r2SCAN ΔSCF run on amorphous InGaZnO4 (cooled at 3 K/ps), O atom (neighbours Ga at 1.94 Å (which has 5 O), In at 2.08 Å (5 O), In at 2.20 Å (6 O), In at 2.24 Å (6 O)), defect-free, quenched sample 4 (remark: not checked against measurements; a learned potential made the glass) finished: core-level O 1s binding-energy shift (relative to its element's mean in the defect-free film) = 0.20 eV